Compound & Space group & System & Theory & Remark & Result & experiment \\
\hline
RuNi$_{2}$Ga & Fm$\bar{3}$m & - & vdW-DF & - & net magnetic moment μ 0.37 μB/atom & - \\
AsAl$_{2}$BN$_{4}$ & Pm & - & LAK & - & electron effective mass 0.91 m_e & - \\
SnSiO$_{4}$ & I$\bar{4}$ & - & MACE-MPA-0+D3(BJ) (machine-learned potential) & - & incompressibility 25 GPa & - \\
TiWCN & P3m1 & [0001] axis strained uniaxially by -1% & LDA & - & mean atomic volume 9.8 Å^3/atom & - \\
Li$_{2}$TaNbO$_{6}$ & R$\bar{3}$ & (10$\bar{1}$0) biaxial strain, ε = -1% & PBE & - & calculated lowest direct bandgap 2.943 eV & - \\
hcp Au & P63/mmc & - & r2SCAN & without LO-TO splitting & maximum zone-center phonon frequency (no LO-TO splitting) 134 cm⁻¹ & - \\
rhombohedral Pb$_{3}$P$_{2}$O$_{8}$ & - & - & LDA & - & harmonic mean of the directional hole effective masses 1.761 m_e & - \\
rock-salt LiCl & Fm-3m & at 4.5 GPa & revPBE+D3(BJ) & - & calculated E$_{gap}$ 7.06 eV & LiCl (Fm-3m) at ambient pressure: band gap = 9.5 eV (approximate, exciton absorption not clearly separated, optical absorption) \\
SiGe$_{3}$ & P3m1 & (0001) biaxial strain, ε = +1% & Tersoff (force field) & - & mean atomic volume 22.3 Å^3/atom & - \\
W$_{2}$Mn$_{3}$Si & P6$_{3}$/mmc & -3.6% axial strain along [0001] at fixed cross-section & AM05 & - & net magnetic moment μ 0.58 μB/atom & - \\
Ba2CaOsO6 & Fm-3m & - & HSEsol & - & net magnetic moment μ 0.20 μB/atom & - \\
NaBiPI & R3m & on the lattice of AgBiPI & PBEsol & - & average nearest-neighbor distance 2.819 Å; mean Na-site bond distance (CN = 6) 2.920 Å & - \\